Computed values

compound & space group & system & theory & result \\
\hline
C15 TaV2 & Fd-3m & - & r2SCAN0 & formation energy -0.21 eV/atom \\
Cd2OS & Cmc21 & - & HSE06 + SOC & undoped Seebeck coefficient (a, 600 K) -37 μV/K \\
CaSnO3 & R-3 & N on O's site, in the growth that favours it most & r2SCAN with HSE06 band edges & formation energy with Fermi level at valence band top (charge +2) -0.01 eV; formation energy with Fermi level at valence band top (charge 0) 3.32 eV; formation energy with Fermi level at valence band top (charge -1) 6.07 eV \\
Ba2Fe2O5 & P4/mmm & - & r2SCAN + SOC & orbital moments (spins along c, Fe) 0.020 μB; orbital moments (spins along a, Fe) 0.020 μB \\